amorphous indium gallium zinc oxide with an atomic ratio of In:Ga:Zn = 3:1:1, Ga atom (bonded to 4 O at 1.81 to 1.87 Å), quenched sample no. 2, free of defects by HSE06 on r2SCAN geometries (remark: such values missed their lab check; a learned potential made the glass) => ⁷¹Ga quadrupolar coupling constant C_Q -21.4 MHz
gas-phase reaction Ta(N(CH3)2)5 → Ta(N(CH3)2)4 + N(CH3)2 by rev-vdW-DF2//PBE0-D3(BJ) (remark: not checked against measurements) => molar enthalpy of reaction at 298 K 288.3 kJ/mol
gaseous GeH(SiH3), name: hydrido(silyl)germanium by ωB97M-V//ωB97X-D3(BJ) => IE_v 8.74 eV
one nickel atom incorporated in MnP-type RhSi at the silicon lattice site 1.4 Å below the (011) surface terminated by silicon, indices refer to a cell with b < a < c by RPBE on rescaled rev-vdW-DF2 geometries (remark: the same calculation in rev-vdW-DF2 missed its lab check on pure metals) => substitutional incorporation energy of Ni from its ferromagnetic elemental solid, with the displaced Si placed in solid Si 2.40 eV, segregation energy E_seg with respect to the same type of site at a depth of 4.2 Å (negative if this site is favoured) -0.19 eV
adsorbed AlCl3 on Mo(110) by detailed balance with unit sticking on optB88-vdW//rev-vdW-DF2 (remark: the same calculation in rev-vdW-DF2 missed its lab check on binding energies; some starts fell apart, so it may be short-lived) => log10 k_des(200 °C) in s⁻¹ -8.9, log10 k_des(300 °C) in s⁻¹ -4.6, log10 k_des(400 °C) in s⁻¹ -1.6
the reaction Rh(acac)(cod)* + H* → Rh(cod)* + Hacac* on Rh(111), Hacac: acetylacetone (enol), acac: acetylacetonate, cod: 1,5-cyclooctadiene by r2SCAN+rVV10//rev-vdW-DF2 (remark: the same calculation in rev-vdW-DF2 missed its lab check; the path may rise further; a lower path, on which other bonds change too, may exist; only an estimate, as no saddle converged; the slab's lower magnetic state isn't used) => E_TS − E_IS, with the reactants adsorbed separately as the initial state 1.81 eV
amorphous MoO3 with 4.1 OH/nm² (model of the native oxide on Mo), reaction O-H* + Hf(NMe2)4 → O-Hf(NMe2)3* + HNMe2 (Hf(NMe2)4 = tetrakis(dimethylamido)hafnium), 1.46 nm² supercell, gas pressure 10 Pa by transition-state theory on r2SCAN+rVV10 (remark: this method missed its lab check on sticking probabilities; a structure isn't fully relaxed; an electron probably moves on adsorption; an upper limit; its electronic state is in doubt; no saddle was found; one patch of a glass that a learned potential made; the path was followed in a higher electronic state) => common logarithm of the net per-site reaction rate in s⁻¹ at 150 °C, competition from other reactions ignored 4.1, common logarithm of the net per-site reaction rate in s⁻¹ at 250 °C, competition from other reactions ignored 4.1, common logarithm of the net per-site reaction rate in s⁻¹ at 350 °C, competition from other reactions ignored 4.0, common logarithm of the net per-site reaction rate in s⁻¹ at 450 °C, competition from other reactions ignored 4.0
KTaO3 perovskite, (001) film at +1% biaxial strain, space group Amm2 by DFT (LDA) (remark: not checked against measurements) => strain energy relative to the unstrained cell 20.0 meV per formula unit, mean in-plane stress (positive for tension) 4.7 GPa
β-Si3N4(0001) terminated with 6.0 NH2 and 6.0 NH groups per nm², reaction N-H* + SiH2Cl2 → N-SiHCl2* + H2 (first ligand exchange), periodic cell with a 1.50 nm² cross section by transition-state theory on HSE06-D3(BJ)//r2SCAN+rVV10 (remark: r2SCAN+rVV10 missed its lab check on barriers; other bonds change too) => log10 of the gas-surface reaction rate per available site (s⁻¹) at a reactant partial pressure of 1 Torr and 100 °C -6.1, log10 of the gas-surface reaction rate per available site (s⁻¹) at a reactant partial pressure of 1 Torr and 200 °C -4.7, log10 of the gas-surface reaction rate per available site (s⁻¹) at a reactant partial pressure of 1 Torr and 300 °C -3.8, log10 of the gas-surface reaction rate per available site (s⁻¹) at a reactant partial pressure of 1 Torr and 400 °C -3.2, lg(k/s⁻¹) for passage over the barrier from the adsorbed state at 100 °C -2.6, lg(k/s⁻¹) for passage over the barrier from the adsorbed state at 200 °C 0.5
amorphous indium gallium zinc oxide with an atomic ratio of In:Ga:Zn = 1:1:2, O atom (bonded to 2 In and 2 Zn; 3.90 Å from the defect) at an O vacancy holding one H (charge +1; as H on metal; the missing O was bonded to 3 In and 1 Zn; nearest metals Zn at 1.9 Å, In at 2.2 Å, In at 2.3 Å, In at 2.7 Å and Zn at 3.6 Å) by DFT (r2SCAN) (remark: such values missed their lab check; a learned potential made the glass; includes a lasting rearrangement of the glass; the sign means little, as η is near 1) => nuclear quadrupole coupling constant C_Q of ¹⁷O 1.57 MHz, quadrupolar asymmetry 0.91
InGaZnO4 (amorphous), Ga atom (bonded to 4 O; 3.48 Å from the defect) at interstitial H (charge -1; as H on metal; nearest metals In at 1.9 Å, In at 2.2 Å, Ga at 2.6 Å, Ga at 2.6 Å and Zn at 2.8 Å) by HSE06 on r2SCAN geometries (remark: such values missed their lab check; a learned potential made the glass; usually not the lowest form at this charge) => ⁷¹Ga quadrupolar coupling constant C_Q 15.9 MHz
Ru(hfac)(CO)2 adsorbed on Ru(0001), hfac: hexafluoroacetylacetonate by optB88-vdW//rev-vdW-DF2 (remark: the same calculation in rev-vdW-DF2 missed its lab check) => ΔE_f (vs. Ru(s), CH4(g), H2O(g), HF(g), H2(g)) 9.92 eV
amorphous indium-gallium oxide (3:1 In:Ga), O atom (bonded to 2 In and 1 Ga; to 2 In and 2 Ga without the defect; 2.07 Å from the defect) at an O vacancy (charge +2; the missing O was bonded to 3 In and 1 Ga; nearest metals In at 2.2 Å, Ga at 2.3 Å, In at 2.3 Å, In at 2.8 Å and Ga at 3.1 Å) by DFT (r2SCAN) (remark: not checked against measurements; a learned potential made the glass; without the cell's charged background, about 0.2 eV higher per unit of positive charge; with the core hole its sign may differ) => initial-state contribution to the O 1s binding energy shift from the average over O atoms in the defect-free film 0.65 eV, initial-state O 1s core-level binding energy shift relative to the same atom in the defect-free structure 0.36 eV
fcc Cu(111) / L12 Al3Sc(111) junction, listed bottom to top, common cell with 16:3 surface unit cells, peak strain 0.5%, successive crystals' close-packed directions rotated 30° by DFT (PBEsol) (remark: the same calculation in r2SCAN missed its lab check; an idealized interface) => W_a for Al3Sc over Cu 2.73 J m⁻²
reaction Al(acac)(CH3)* → Al(acac)* + CH3* on Co(0001), acac: acetylacetonate by optB88-vdW//rev-vdW-DF2 (remark: the same calculation in rev-vdW-DF2 missed its lab check) => intrinsic activation energy of the surface step, from the adsorbed reactant 1.01 eV
amorphous SiO2 with 4.1 OH per nm², reaction O-H* + Ru(C6H6)(chd) → O-Ru(C6H6)(chd·H)* (Ru(C6H6)(chd) = (benzene)(1,3-cyclohexadiene)ruthenium) at a full inhibitor layer of (dimethylamino)trimethylsilane (bound by SiMe3(NMe2) + H* → SiC3H9* + C2H7N; 2.8 per nm²), less one molecule per cell,, 1.45 nm² cell, gas at 10 Pa by transition-state theory on optB88-vdW//r2SCAN+rVV10 (remark: not checked against measurements; an unconfirmed saddle; one patch of a glass that a learned potential made; the product can fall back, so it assumes a further step that takes 1 s; the slab has a lower form; with estimated vibrations) => common logarithm of the net per-site reaction rate in s⁻¹ at 150 °C, competition from other reactions ignored -13.0, common logarithm of the net per-site reaction rate in s⁻¹ at 250 °C, competition from other reactions ignored -13.4, common logarithm of the net per-site reaction rate in s⁻¹ at 350 °C, competition from other reactions ignored -13.7
gas-phase reaction MoOF4 + Si(NH2)(OSiH3)3 → MoO(NH2)F3 + SiF(OSiH3)3, second reactant: a molecular model of an amino group on oxide; surface modeled: silicon oxynitride by ωB97M-V//ωB97X-D3(BJ) (remark: not checked against measurements) => Δ‡H at 298 K (singlet PES, referenced to separated reactants) -19.0 kJ/mol
surface decomposition of SiH2CH3* to SiHCH3* + H* on the Si termination of NbSi2(10-12) by rev-vdW-DF2 (remark: further bonds break past the saddle) => length of the breaking Si-H bond in the transition state 2.02 angstrom, magnitude of the TS imaginary frequency with the slab atoms held fixed 406 cm⁻¹, q_ads(TS), net Bader charge -0.52 e, zero-point energy contribution to the forward activation barrier -0.06 eV
reaction Al(CH3CH(CH2)CH3)(acac)* → Al(acac)* + CH3CH(CH2)CH3* on Al-terminated θ-CuAl2(001), acac: acetylacetonate by harmonic transition-state theory on rev-vdW-DF2 (remark: this method missed its lab check on barriers) => lg(k_fwd/s⁻¹) at 200 °C -0.7, lg(k_fwd/s⁻¹) at 300 °C 2.0, lg(k_fwd/s⁻¹) at 400 °C 3.8
Sn adatom on freestanding monolayer 1T-SnSe2 by r2SCAN+rVV10 (remark: depends on the cell's size; a carrier spreads over the cell; not checked against measurements) => E_form of the neutral defect relative to bulk α-Sn 0.32 eV, neutral-state formation energy at the Sn-rich chemical potential limit 0.32 eV, neutral-state formation energy at the Se-rich chemical potential limit 1.43 eV
wurtzite GaN (P63mc), Sc on Ga's site next to interstitial H, charge -1, Cs symmetry by DFT (r2SCAN) => average distance between the defect H atom and 2 neighboring Ga atoms 1.850 angstrom, total spin magnetic moment 0 μ_B
gas-phase ion-pair formation e⁻ + IrMeCl3 → IrMeCl2⁺ + Cl⁻ + e⁻ by ωB97M-V//ωB97X-D3(BJ) (remark: not checked against measurements; a ground state's spin is unsure) => 0 K thermochemical limit for the reaction 8.13 eV
Si40C44H60 model of a-SiC:H at 42 at% H, reaction Si-C + H2 → Si-H + H-C of one molecule with one Si-C bond, for the bond with the lowest-energy transition state found by rev-vdW-DF2 on r2SCAN+rVV10 geometries (remark: barely checked against measurements; the glass is a bond-switching model; probably about 0.2 eV too low, to judge by coupled cluster on molecules) => E_a (from the molecule's lowest state next to the bond) 1.21 eV
surface-fluorinated α-Al2O3(0001), 15.3 F nm⁻², reaction Al* + 3 F* + 3 HI(g) → Al vacancy + AlI3(g) + 3 HF(g) at a top Al atom (originally bonded to 3 O and 3 F), lateral cell area of 1.37 nm² by r2SCAN+rVV10 (remark: this method missed its lab check on which materials etch) => energy of the overall reaction per atom removed 5.81 eV
Si(110), with one H on each top Si atom, etch step (*Si)(*SiH)2SiH + H2(g) → (*SiH)2SiH2 + *SiH (H2 breaking the Si-Si back bond), 1.25 nm² cell by rev-vdW-DF2//r2SCAN+rVV10 (remark: not checked against measurements) => E_ads of the reactant (negative if bound) -0.04 eV, ΔE_rxn from isolated reactants to product 0.43 eV
gaseous W(CO)3(N2), name: tricarbonyl(dinitrogen)tungsten by r2SCAN-D4//ωB97X-D3(BJ) (remark: not checked against measurements) => IE_v 8.20 eV, ionization energy (adiabatic) 8.22 eV, vertical electron affinity 1.82 eV, adiabatic electron affinity 1.99 eV, vertical detachment energy of the anion 2.34 eV
the gas-phase ligand exchange RuF5 + SiH2Cl2 → RuClF4 + SiH2ClF by PW6B95-D3(BJ)//ωB97X-D3(BJ) (remark: not checked against measurements) => enthalpy change from reactants to products at 298 K -110.6 kJ/mol
gas-phase reaction Ag(NH2) → Ag + NH2 by PBE0-D3(BJ) (remark: not checked against measurements) => bond-breaking enthalpy at 298 K 170.3 kJ/mol, reaction entropy at 298 K and 1 bar 108 J/(mol K)
gaseous HCS, name: thioformyl radical by r2SCAN-D4//ωB97X-D3(BJ) (remark: not checked against measurements) => IE_v 8.61 eV, vertical electron affinity 0.34 eV, adiabatic electron affinity 0.72 eV, vertical detachment energy of the anion 1.12 eV
loss of CO⁺ from gaseous Ru(CO)3(PF3)⁺ to leave neutral Ru(CO)2(PF3) by ωB97M-V//ωB97X-D3(BJ) (remark: not checked against measurements) => dissociation energy D_0 8.65 eV
the reaction RuF5* + Al* → RuF4* + AlF* on Al-terminated RuAl(100) by harmonic transition-state theory on RPBE//rev-vdW-DF2 (remark: the saddle is only one stage's, and another may be higher; DFT didn't follow the whole path) => log10 of the forward rate constant in site⁻¹ s⁻¹ at 200 °C and unit coverages 7.5, log10 of the forward rate constant in site⁻¹ s⁻¹ at 300 °C and unit coverages 8.4, log10 of the forward rate constant in site⁻¹ s⁻¹ at 400 °C and unit coverages 9.0, 300 °C reverse rate constant per site at unit coverages, log10(k/s⁻¹) -7.0
intermediate in the aqueous cleavage of the Si-H bond of SiHF2-H by F⁻, 3 further explicit waters, etchant at 1 mol/L, associative path; at this point: adduct by ωB97M-V/SMD//B3LYP-D4 => Wiberg index of the scissile Si–H bond to the leaving group 0.85, IAO partial charge of the central Si 1.48 e, intrinsic atomic orbital (IAO) charge of the departing hydrogen -0.24 e